- Mn2SnNi9 (P-3m1): DFT-PBEsol (remark: without LO-TO splitting) highest-frequency Γ mode without LO–TO splitting 310 cm-1
- Hg2Zn3S4Se (Imm2): DFT-PBEsol (remark: without LO-TO splitting) highest-frequency Γ mode without LO–TO splitting 304 cm-1